Q: What does DFT-r2SCAN give for Sc4Te3I2 (P-3m1)?
A: The b-axis plasma energy ħω_p is 3.90 eV.

Task: estimate the DFT-r2SCAN result for Na7CN2 (C2/m).
Answer: b-axis plasma energy ħω_p 4.72 eV